Calculated properties

r2SCAN on r2SCAN+rVV10 geometries gives a surface W atom (bonded to H and 10 W, and to S of the adsorbate; 0.1 Å above the adsorbate-free surface's top heavy atom) beside reacted MeSH (split into CH3S (on W) and H (on W)) on bare W(110) (coverage 0.88 per nm²) (remark: other products may be lower) an initial-state Bader charge of W (no core hole) of 0.31 e and a Bader charge of W with the core hole (hole charge included) of -0.27 e.

r2SCAN on r2SCAN+rVV10 geometries predicts that a W atom (in F5W; bonded to 5 F, and to O of the surface) of reacted WF6 (split into F5W (on O) and F (on Si)) on a-SiO2 with OH coverage of 4.1 nm⁻² (areal coverage of 0.69 per square nanometer) (remark: one small patch, and a learned potential made the glass; the surface is metastable, as it has a lower form; other products may be lower; less sure, as electrons probably drifted into a level that the hole pulls down) has a Bader charge of W with the core hole (hole charge included) of 3.24 e and a Bader electron gain ΔN of the adsorbate in response to core ionization (overestimates the transferred charge) of 0.43.

DFT-r2SCAN gives a W atom (bonded to 2 O at 1.97 to 2.36 Å and 8 W at 2.71 to 3.27 Å; in the electrode's outer plane) in a stack of amorphous Al2O3 sandwiched between W(110) electrodes with 6.2 additional O atoms/nm² (remark: one small model of the interface; the stack has a lower, rebuilt form) a ground-state atoms-in-molecules (AIM) charge on W of 0.66 e.

DFT-r2SCAN predicts that a W atom (bonded to 1 O at 2.05 Å and 6 W at 2.51 to 3.00 Å; 0.4 Å into the electrode from the electrode's outer plane) in a stack of amorphous HfO2 sandwiched between W(110) electrodes with 6.2 additional O atoms/nm² (remark: one small model of the interface; the stack has a lower, rebuilt form) has a ground-state atoms-in-molecules (AIM) charge on W of 0.17 e.

DFT-r2SCAN gives vacancy-assisted tungsten migration in hafnium(III) nitride (#225) (substitutional on the Hf site, paired with V_Hf) a Bader charge on W in the most stable configuration of 1.22 e, a magnetic moment of W in the lowest-energy state of 0.0 μB, a ground-state relaxation volume of -5.7 Å^3 and a minimum W-N distance in the ground state of 2.25 Å.

DFT-r2SCAN gives the complex formed by a carbon-for-sulfur substitution and hydrogen in an interstitial position in 2H-tungsten(IV) sulfide (2H stacking, cell parameters taken from experiment, defect charge -1) an average Bader charge of 3 W atoms 2.5 Å from the defect center of 1.43 e, an average Bader charge of 6 S atoms 3.1 Å from the defect center of -0.71 e, a Q_S (Bader, single atom at r = 3.3 Å from the defect centre) of -0.69 e, a Q_S (Bader, single atom at r = 3.4 Å from the defect centre) of -0.69 e, an average Bader charge of 2 S atoms 3.5 Å from the defect center of -0.69 e and a Q_W (Bader, single atom at r = 4.0 Å from the defect centre) of 1.37 e.

DFT-r2SCAN predicts that the complex formed by an oxygen-for-selenium substitution and a phosphorus-for-selenium substitution in 2H-tungsten(IV) selenide (2H polytype, at the measured lattice, charge -1, atom: W with 1 O at 2.07 Å, 1 P at 2.44 Å and 4 Se at 2.52 to 2.56 Å, 2.1 Å from the defect) has a ground-state partial charge on tungsten from Bader analysis of 1.25 e and a change in W Bader charge relative to the perfect crystal of 0.15 e.

r2SCAN (VASP) gives W on Al's site at the antiphase boundary on (111) in Al3Sc (Pm-3m) (with a shift of 1/2[1-10]) a Bader charge on W at the site closest to the fault plane of -2.3 e, a minimum W–Al separation for the site nearest the fault plane of 2.772 Å, a distance of the W atom from its nominal position when occupying the site nearest the fault plane of 0.06 Å, a Bader charge of W far from the fault of -2.1 e, a shortest nearest-neighbour distance d(W–Al) at a site remote from the fault of 2.790 Å and an off-center displacement of W far from the fault of 0.00 Å.